DFT results

## Hf2ZrPtS8 (P-1)
PET-OMat-S+D3(BJ) (machine-learned potential) results
remark: doubtful: the cell and its end members may not have kept one structure
mixing enthalpy with respect to C2/m HfPtS<sub>4</sub> and C2/m HfZrS<sub>4</sub>: 28.27 meV/atom